With ensemble Monte Carlo (on r2SCAN's valleys corrected by HSE06, with an input set by hand), we obtain for K3GaP2 (Ibam) (bands: hse06, direction: fastest, kelvin: 300, field: 100, length: 50, mass: 0.35) (remark: with an input chosen by hand) a transient electron drift velocity averaged over the initial 50 nm at 100 kV/cm of 0.69 10⁷ cm/s and an electron mobility parallel to the electric field (Monte Carlo) of 81 cm2/V·s.